{"compound": "α-cristobalite SiO2(101) with 4.9 single silanols per nm²", "system": "band of the antisymmetric Si-O stretch of O bonded to two Si (one mode per cell) at the reacting site after the step O-SiMe3* + SiCl4 → O-SiCl3* + SiMe3Cl (earlier: SiMe3(NMe2) binds at O-H and loses NMe2 as HNMe2), 1.6 nm² cell", "method": "rev-vdW-DF2", "remark": "such values missed their lab check in r2SCAN+rVV10; the product may have lower forms", "harmonic wavenumber [cm-1]": 1093}